monoclinic HfO2(010) slab contacted on both sides by TiN(001), Hf atom (bonded to 6 O at 2.14 to 2.48 Å and 1 Hf at 3.08 Å; 2.1 Å from the defect's centre; 3.1 Å into the monoclinic HfO2(010) from the electrode's outer plane) at an O vacancy (4.4 Å into the monoclinic HfO2(010) from the electrode's outer plane) in a stack by LAK ΔSCF on r2SCAN geometries (remark: atoms' shifts narrowly missed their lab check; one small model of the interface; the stack has a lower, rebuilt form; a final state screened by an electron from the metal, up to 1 eV under the poorly screened one; the oxide's binding energies are probably too high) => difference of the Hf 4f binding energy from that of gaseous HfF4 (the solid's counted from the Fermi level, and the gas's from the vacuum level) -9.12 eV